First-principles data

Calculations on SrLaAg2Sb2 [P-3m1, no. 164] (keeping the SrLaPd2Sb2 lattice) with r2SCAN yield a lowest optical phonon at the zone centre (negative if imaginary) of 54.25 cm⁻¹.